Simulation summary

crystal, space group, system, method, remark, result
monoclinic MgSb4Se7, C2/m, CB electrons, HSE06 + spin-orbit coupling, -, absolute Seebeck coefficient S(T = 300 K) at doping level N = 1e+18 cm⁻³ -282 μV/K; absolute Seebeck coefficient S(T = 300 K) at doping level N = 1e+19 cm⁻³ -127 μV/K; absolute Seebeck coefficient S(T = 300 K) at doping level N = 1e+20 cm⁻³ -37 μV/K
olivine FePO4, Pnma, -, r2SCAN+U and HSE06, -, "ωLO,max 1242 cm-1"
TiP2S6, Fdd2, electrons, HSE06 + spin-orbit coupling, -, maximum power factor divided by relaxation time at 300 K 9.3 ×10¹⁰ W/(m K² s); maximum power factor divided by relaxation time at 600 K 9.8 ×10¹⁰ W/(m K² s); maximum power factor divided by relaxation time at 900 K 9.0 ×10¹⁰ W/(m K² s)
YSiF7, P21, -, DFT (r2SCAN), -, isochoric specific heat capacity (298 K) 0.686 J/g·K
rhombohedral CuPt3O8, R-3m, temp. 600 K, r2SCAN+rVV10, "metallic, and in good metals electrons carry most of the heat; the lattice part leaves out scattering by electrons, so may be too high", lattice component of thermal conductivity (κl) 18 W/(m·K); κ_lat without phonon-isotope scattering 18 W/(m·K); lattice thermal conductivity including grain-boundary scattering (100 nm grains) 12 W/(m·K); phononic thermal diffusivity 5.5 mm²/s; heat capacity at constant volume (Cv) 3.29 MJ/(m³ K); heat-capacity-weighted relative anharmonic linewidth (% of phonon frequency) 1.4
tetragonal K2UGeO6, P42/m, CB electrons, HSE06 + spin-orbit coupling, "The electrons are so heavy that they may hop rather than move in bands, which the calculation assumes", maximum power factor divided by relaxation time at 300 K 0.25 ×10¹⁰ W/(m K² s); maximum power factor divided by relaxation time at 600 K 0.18 ×10¹⁰ W/(m K² s); maximum power factor divided by relaxation time at 900 K 0.21 ×10¹⁰ W/(m K² s)
orthorhombic Mn2SnS4, Cmmm, temp. 300 K, DFT (r2SCAN), -, phonon frequency below which 50% of the heat is carried 49 cm-1; phonon frequency below which 90% of the heat is carried 168 cm-1
Ba3SrN2F2, Cm, -, DFT (r2SCAN), -, "wavenumber of the most intense infrared band 206 cm-1; intensity of the strongest infrared line 1015 km/mol; total IR intensity 6364 km/mol; ωLO,max 451 cm-1"
orthorhombic Mg7SiN6, Ibam, -, DFT (r2SCAN), -, one-dimensional rms displacement of Mg atoms at 298 K 0.077 Å; one-dimensional rms displacement of Si atoms at 298 K 0.055 Å; one-dimensional rms displacement of N atoms at 298 K 0.073 Å
orthorhombic Ho2ZnS4, Pnma, temp. 600 K, DFT (r2SCAN), -, a-axis lattice thermal conductivity of a single 100 nm grain 1.1 W/(m·K); phonon thermal conductivity in the b direction inside one 100 nm grain 1.5 W/(m·K); κL along c in a single 100 nm grain 1.3 W/(m·K)
orthorhombic SiP2, Pbam, -, r2SCAN+rVV10, -, phonon free energy Fph(50 K) 58 meV/atom; phonon free energy Fph(100 K) 57 meV/atom; phonon free energy Fph(200 K) 47 meV/atom; phonon free energy Fph(298 K) 30 meV/atom; phonon free energy Fph(600 K) -62 meV/atom; phonon free energy Fph(1000 K) -239 meV/atom
trigonal Sb2Se, P-3m1, -, r2SCAN+rVV10, -, average phonon frequency 103 cm-1; Debye temperature θD from the average phonon frequency 197 K; largest phonon DOS gap 0 cm-1; phonon zero-point energy EZP 19.1 meV/atom; isochoric specific heat capacity (298 K) 0.226 J/g·K
monoclinic Ca2MoO5, C2, p-type conduction, r2SCAN + spin-orbit coupling, -, maximum power factor divided by relaxation time at 300 K 15 ×10¹⁰ W/(m K² s); maximum power factor divided by relaxation time at 600 K 29 ×10¹⁰ W/(m K² s); maximum power factor divided by relaxation time at 900 K 33 ×10¹⁰ W/(m K² s)
monoclinic VSbO5, C2/c, -, DFT (r2SCAN), -, highest lattice vibrational frequency 1002 cm-1; highest LO phonon frequency at Γ 1002 cm-1; average phonon frequency 416 cm-1; Debye temperature θD from the average phonon frequency 798 K; largest phonon DOS gap 201 cm-1; phonon zero-point energy EZP 77.3 meV/atom
monoclinic ordered Mg0.25Zn0.75O, Cm, temp. 300 K, DFT (r2SCAN), -, "κL,a 27 W/(m·K); lattice thermal conductivity along [010] 32 W/(m·K); κL,c 26 W/(m·K)"
orthorhombic NiMnFeO4, Imma, -, r2SCAN+U, "has imaginary modes; may be too low, without LO-TO splitting", highest lattice vibrational frequency 699 cm-1